{"compound": "ordered PbSe0.5S0.5", "space_group": "P-4m2", "method": "SevenNet-0 (machine-learned potential)", "average volume per atom [Å3/atom]": 38.0}
{"compound": "Al4GaNP4", "space_group": "Imm2", "system": "-2% uniaxial strain along [001]", "method": "DFT (PBEsol)", "average volume per atom [Å3/atom]": 18.0}
{"compound": "BaCeGe2", "space_group": "Cmcm", "method": "r2SCAN meta-GGA", "remark": "doubtful", "average volume per atom [Å3/atom]": 29.6}
{"compound": "Pt5Co2SiGe3", "space_group": "P3m1", "method": "MACE-MPA-0 (machine-learned potential)", "average volume per atom [Å3/atom]": 15.3}
{"compound": "SnTe2", "space_group": "Pa-3", "system": "started as Pbca", "method": "rVV10", "average volume per atom [Å3/atom]": 37.5}
{"compound": "BaCu2SnGe", "space_group": "I4mm", "system": "-1.2% biaxial strain in the (001) plane", "method": "MACE-MPA-0 (machine-learned potential)", "average volume per atom [Å3/atom]": 22.4}
{"compound": "Mg7Ga", "space_group": "P-6m2", "method": "MACE-MPA-0 (machine-learned potential)", "average volume per atom [Å3/atom]": 21.9}
{"compound": "ordered HfMo0.5W0.5O5", "space_group": "Pm", "system": "-0.5% biaxial strain in the (001) plane", "method": "MACE-MPA-0 (machine-learned potential)", "average volume per atom [Å3/atom]": 13.4}